Calculated properties

1. monoclinic W<sub>3</sub>HfSi<sub>3</sub>Ge (Pm): GGA-PBE D(E) averaged from about 0.2 eV below to about 0.2 eV above E<sub>F</sub> 0.442 states/eV per atom
2. GeBiInTe<sub>4</sub>, 2D sheet: r²SCAN D(E) averaged from about 0.2 eV below to about 0.2 eV above E<sub>F</sub> 0.289 states/eV per atom
3. hexagonal MoTaSe<sub>2</sub>Te<sub>2</sub> (P-6m2), (0001)-plane biaxial strain: +3.6%, cell clamped out of plane: SCAN D(E) averaged from about 0.2 eV below to about 0.2 eV above E<sub>F</sub> 0.554 states/eV per atom
4. corundum-type titanium(III) oxide: PW91 (remark: doubtful) D(E) averaged from about 0.2 eV below to about 0.2 eV above E<sub>F</sub> 0.407 states/eV per atom